According to vdW-DF-cx, Ti4ZnC2Sb (P-6m2) has a volume per atom of 14 Å3/atom.

At the r²SCAN+D3(BJ)-ATM level, Na2MgSnSe4 (I-4) (pressurized to 2 GPa) shows an ε(0) of 9.

At the PET-OMAD-S (machine-learned potential) level, InSnBi (F-43m) shows a volume per atom of 32 Å3/atom.

At the r²SCAN+rVV10 level, Sn2HfSiO6 (R3) (-1% biaxial strain parallel to (0001)) (remark: without LO-TO splitting) shows an ω_max(Γ) of 728 cm⁻¹.

According to DFT-LDA, ZnO (-3% biaxial strain parallel to (10-10)) has a calculated minimum direct band gap of 0.726 eV. In the lab, unstrained ZnO (adamantine, P63mc) shows a band gap of 3.3 eV (300 K).

At the AM05 level, Sc2InAlN4 (P3m1) shows a calculated minimum direct band gap of 1.837 eV.

At the MACE-MPA-0 (machine-learned potential) level, AgTlO2 (C2/m) shows a volume per atom of 17 Å3/atom.

According to HSE06 hybrid DFT, Y2O3 (R-3c) has a formation energy from the elements of -3.7 eV per atom. Experimentally, Y2O3 (Ia-3) has a formation enthalpy of -1907 kJ/mol (298 K).

At the HSE06 hybrid DFT level, HfCoZn (Cmcm) ([100] axis strained uniaxially by +1.5%) shows a volume per atom of 15 Å3/atom.

According to DFT-LDA, AgGeSeS2 (C2/m) (+3% (001) biaxial strain, out-of-plane dimension fixed) has a D(E) averaged from about 0.2 eV below to about 0.2 eV above EF of 0.622 states/eV per atom.

According to HSE06 hybrid DFT, Ge2Sn4Se5Te (P3m1) has a calculated band gap of 0.5 eV.

At the TM level, Ca2PtSe (P4/mmm) shows a direction-averaged hole mass mh (harmonic mean) of 0.255 m_0.